Simulation summary

α-TiAu by HSE06 => density of states within about 0.2 eV of the Fermi energy 0.386 states/eV per atom, mean Fermi velocity ⟨v_F⟩ 5.358 10⁵ m/s